Calculated properties

r²SCAN+rVV10 on rev-vdW-DF2 geometries gives an ordered monolayer of the amine C12H27N (R-NH2 → RNH2*, R = dodecyl) on clean RuO<sub>2</sub>(110) (coverage 3.4 molecules nm⁻², 2 per surface cell) (remark: not checked against measurements; r2SCAN+rVV10's magnetism here may be an artefact; without spin, though the layer may be magnetic) a reaction energy per molecule relative to the uncoated surface and gas-phase molecules (negative = favorable) of -2.97 eV.
optB88-vdW on rev-vdW-DF2 geometries predicts that an ordered monolayer of the thiol C6HF5S (R-SH → RS* + ½ H2, R = pentafluorophenyl) on clean Ru(0001) single-crystal surface (coverage 2.65 molecules nm⁻², 1 per surface cell) (remark: not checked against measurements; a ring has leant over, and binds through its carbons) has a reaction energy per molecule relative to the uncoated surface and gas-phase molecules (negative = favorable) of -2.71 eV.
BEEF-vdW on rev-vdW-DF2 geometries gives an ordered monolayer of the alcohol C10H5F17O (R-OH → RO* + H*, R = 1H,1H,2H,2H-perfluorodecyl, H* on a surface anion) on clean MgO(100) (coverage 3.79 molecules nm⁻², 2 per surface cell) (remark: not checked against measurements; protons moved, so the layer isn't quite the equation's product) a reaction energy per molecule relative to the uncoated surface and gas-phase molecules (negative = favorable) of -1.44 eV.
BEEF-vdW on rev-vdW-DF2 geometries predicts that an ordered monolayer of the phosphonic acid C12H11O3P (R-PO(OH)2 → RPO3H* + ½ H2, R = biphenyl-4-yl) on clean Pt(111) single-crystal surface (coverage 3.75 molecules nm⁻², 1 per surface cell) (remark: not checked against measurements) has a reaction energy per molecule relative to the uncoated surface and gas-phase molecules (negative = favorable) of -0.93 eV and a WF of the uncoated surface of 5.92 eV.
r²SCAN+rVV10 on rev-vdW-DF2 geometries predicts that an ordered monolayer of the alkyne C14H26 (R-C≡CH → RCC* + ½ H2, R = dodecyl) on clean RuAl(110) (coverage 5.32 molecules nm⁻², 2 per surface cell) (remark: not checked against measurements; r2SCAN+rVV10's magnetism here may be an artefact) has a reaction energy per molecule relative to the uncoated surface and gas-phase molecules (negative = favorable) of -3.13 eV and a WF of the uncoated surface of 4.81 eV.
BEEF-vdW on rev-vdW-DF2 geometries predicts that an ordered monolayer of the phosphonic acid C6H7O3P (R-PO(OH)2 → RPO3H* + ½ H2, R = phenyl) on bare Pd(111) (5.09 molecules per nm², 2 per cell) (remark: not checked against measurements; r2SCAN+rVV10's magnetism here may be an artefact; without spin, though the layer may be magnetic) has a reaction energy per molecule relative to the uncoated surface and gas-phase molecules (negative = favorable) of -0.38 eV.
optB88-vdW on rev-vdW-DF2 geometries predicts that an ordered monolayer of the phosphonic acid C6H2F5O3P (R-PO(OH)2 → RPO3H* + ½ H2, R = pentafluorophenyl) on clean Ag(111) single-crystal surface (coverage 3.47 molecules nm⁻², 2 per surface cell) (remark: not checked against measurements) has a reaction energy per molecule relative to the uncoated surface and gas-phase molecules (negative = favorable) of -1.81 eV.
rev-vdW-DF2 predicts that an ordered monolayer of the phosphonic acid C6H7O3P (R-PO(OH)2 → RPO3H* + H*, R = phenyl, H* on a surface anion) on bare tetragonal SrTiO3(001), SrO-ended (coverage 3.3 molecules nm⁻², 1 per surface cell) (remark: not checked against measurements; protons moved, so the layer isn't quite the equation's product) has a reaction energy per molecule relative to the uncoated surface and gas-phase molecules (negative = favorable) of -3.11 eV and a ΔE<sub>rxn</sub> per unit area (vs uncoated surface + gas, negative if exothermic) of -10.3 eV/nm².
optB88-vdW on rev-vdW-DF2 geometries predicts that an ordered monolayer of the thiol C6H6S (R-SH → RS* + ½ H2, R = phenyl) on clean Ti(0001) single-crystal surface (coverage 4.49 molecules nm⁻², 2 per surface cell) (remark: not checked against measurements; r2SCAN+rVV10's magnetism here may be an artefact; a ring has leant over, and binds through its carbons; without spin, though the layer may be magnetic) has a reaction energy per molecule relative to the uncoated surface and gas-phase molecules (negative = favorable) of -3.66 eV.
r²SCAN+rVV10 on rev-vdW-DF2 geometries predicts that an ordered monolayer of the alkyne C6H10 (R-C≡CH → RCC* + ½ H2, R = butyl) on clean Ta(110) single-crystal surface (coverage 5.21 molecules nm⁻², 2 per surface cell) (remark: not checked against measurements) has a reaction energy per molecule relative to the uncoated surface and gas-phase molecules (negative = favorable) of -4.42 eV and a WF of the uncoated surface of 5.00 eV.
r²SCAN+rVV10 on rev-vdW-DF2 geometries predicts that an ordered monolayer of the carboxylic acid C13H26O2 (R-COOH → RCOO* + H*, R = dodecyl, H* on a surface anion) on bare (010) facet of the β polymorph of Ga<sub>2</sub>O<sub>3</sub> (coverage 4.37 molecules nm⁻², 3 per surface cell) (remark: not checked against measurements; the uncoated surface has a lower, rebuilt form) has a reaction energy per molecule relative to the uncoated surface and gas-phase molecules (negative = favorable) of -3.59 eV.
BEEF-vdW on rev-vdW-DF2 geometries gives an ordered monolayer of the amine C18H39N (R-NH2 → RNH2*, R = octadecyl) on bare CoSi2(111), ending in a Si-Co-Si trilayer (4.1 molecules per nm², 2 per cell) (remark: not checked against measurements; not every molecule is bonded to the surface) a reaction energy per molecule relative to the uncoated surface and gas-phase molecules (negative = favorable) of -1.57 eV.